First-principles data

MgCdSe₂ (Pc), at 300 K
functional: r2SCAN+rVV10
phonon thermal conductivity: 3.0 W m-1 K-1
monoisotopic lattice thermal conductivity: 3.1 W m-1 K-1
κ_lat (grain size 100 nm): 2.0 W m-1 K-1
thermal diffusivity of the lattice: 2.0 mm²/s
constant-volume heat capacity: 1.51 MJ/(m³ K)
heat-capacity-weighted relative anharmonic linewidth (% of phonon frequency): 2.0